First-principles data

amorphous-phase InGaZnO4, In atom (bonded to 5 O; 3.36 Å from the defect) at interstitial H (charge +1; as a hydroxyl; nearest metals Ga at 2.3 Å, Zn at 2.5 Å, Zn at 2.5 Å, In at 2.6 Å and Zn at 2.7 Å) by r²SCAN (remark: such values missed their lab check, which had only other elements; a learned potential made the glass) -> nuclear quadrupole interaction constant C_Q(¹¹⁵In) 230 MHz, electric field gradient asymmetry parameter 0.71